Computed values

## InCdBr3 [Pnma]
r²SCAN+rVV10 results
formation energy: -0.93 eV per atom

## CuCmOS [P4/nmm]
r2SCAN results
formation energy: -2.12 eV per atom